Computed values

CuPt-ordered Ga0.5Al0.5As, temperature: 300, mass of: As, mass: 121.8 by Boltzmann equation in the hybrid HSE06, with As's mass set to 121.8 → ⟨κl⟩ (300 K, BTE, HSE06, one element assigned a different mass) 52.30 W/m·K, largest eigenvalue of the κl tensor at 300 K (Peierls–Boltzmann equation, HSE06, mass of one species rescaled) 54.16 W/m·K, HSE06 Boltzmann-transport lattice thermal conductivity κl along the poorest-conducting direction at 300 K after mass substitution on one element 48.58 W/m·K, phonon thermal conductivity anisotropy (highest/lowest direction) at 300 K from the Boltzmann equation in HSE06, with mass substitution on one element 1.11, directionally averaged lattice thermal conductivity of the isotopically pure crystal at 300 K from the Boltzmann transport equation using HSE06, with an altered atomic mass for one element 52.73 W/m·K, mean frequency-normalised phonon broadening at 300 K from HSE06 Boltzmann transport with one element's atomic mass artificially changed 0.31 %
ordered AgIn0.5Ga0.5S2 in I-4 by r2SCAN → phononic thermal conductivity κph parallel to the crystallographic a axis at 300 K from the BTE at the r2SCAN level 0.86 W/m·K, κL along b at 300 K (r2SCAN, phonon BTE) 0.86 W/m·K, c-axis phonon thermal conductivity κph at T = 300 K (Boltzmann transport equation, r²SCAN meta-GGA) 0.76 W/m·K, thermal-conductivity-weighted median phonon mean free path at 300 K from r2SCAN BTE calculations 16.1 nm, isotopically pure average lattice thermal conductivity at 300 K (r2SCAN, BTE) 0.83 W/m·K, four-phonon scattering fraction for heat-carrying modes at 300 K from the Boltzmann transport equation with r2SCAN 33.6 %
ordered Cd0.5Zn0.5Se in P-4m2, temperature: 300, grain: 20, mass of: Se, mass: 32.1 by Boltzmann equation in r²SCAN, with Se's mass set to 32.1 → mean phonon thermal conductivity κph for 20 nm grains at 300 K from the Boltzmann transport equation with r2SCAN force constants and an altered mass for one atomic species 2.43 W/m·K
NaCuNiSnO4 in P2/m by r²SCAN with the gap of HSE06, with independent particles → film k at 248 nm 0.91, n_film(248 nm) 2.47
Fe9O10 in P-1 by r²SCAN+U → theoretical absorption onset relative to the band gap 0.13 eV, optical anisotropy Δn (589 nm) 0.599, RI at 589 nm 2.23
α-PbO2-type zinc(II) fluoride by r2SCAN → B0 110 GPa; vs observed: ZnF2 (P42/mnm): bulk modulus 105.2 GPa (adiabatic)
W2Si in Fddd by r2SCAN → smallest zone-centre mode Grüneisen parameter γi (ω > 50 cm⁻¹) 1.20, Gruneisen parameter of the highest-frequency Gamma-point phonon 1.62, pressure coefficient dν/dP of the highest optical mode at Γ 2.83 cm⁻¹ per GPa, highest Γ-point phonon frequency without LO–TO splitting 525 cm^-1, pressure coefficient of the highest-frequency Raman mode 2.83 cm⁻¹ per GPa, bulk modulus K under hydrostatic loading 300 GPa
VFeSi2 in P21 by r2SCAN → theoretical density 5.52 g/cm3, formation energy with respect to competing phases 103 meV per atom, cohesion energy 4.98 eV/atom, Fermi-level density of states 0.51 per eV per atom
TaWCo6 in P-6m2 by r2SCAN → ΔHf 0.00 eV/atom
TbFe2B2 in I4/mmm by r²SCAN+DMFT at 600 K with a fixed double counting (remark: 4f levels left out) → visible light transmittance of a 10 nm metal film (DMFT) 22 %, energy gap of the paramagnetic phase in the DMFT optical-response calculation 0.0 eV, optical spectral weight ratio SW_DMFT/SW_band (0.5 eV cutoff) 81 %, α_DMFT(λ = 5000 nm) 33.7 per μm, DMFT-calculated reflectivity R at λ = 5000 nm 89 %, solar absorptance αs of a planar surface (DMFT) 46.6 %
Au2SiO3 in P212121 by HSE06 → ΔHf -1.23 eV/atom
ordered CaTe0.5Se0.5 in R3m, temperature: 300, grain: 20 by PBEsol → κL in the highest-conductivity direction (BTE, PBEsol, 300 K) 1.98 W/m·K, PBEsol-BTE mean phonon thermal conductivity at 300 K neglecting phonon-isotope scattering 1.72 W/m·K, PBEsol-BTE ratio of four-phonon to total scattering for heat-transporting modes at T = 300 K 16.1 %, MFP above which phonons contribute half of κL at 300 K from the Boltzmann transport equation with PBEsol 8.4 nm, phonon thermal conductivity in the a direction at 300 K from the BTE with PBEsol force constants 1.98 W/m·K, κL along b at 300 K (BTE, PBEsol) 1.98 W/m·K
Bi3ScO6 in R-3 by HSE06 → theoretical bandgap energy 3.38 eV
ordered Ga0.875Al0.125As in F-43m by r²SCAN's bands fitted to HSE06's (with spin-orbit coupling) → HSE06+SOC band gap of the bands used 1.36 eV
MgZn2Te3 in Cc by HSE06 → κL along the highest-κL direction (BTE, HSE06, 300 K) 12.79 W/m·K
LaNi4P3 in P4/mmm by r2SCAN → theoretical density 6.64 g/cm3, formation energy with respect to competing phases 57 meV per atom, cohesion energy 4.91 eV/atom, Fermi-level density of states 0.79 per eV per atom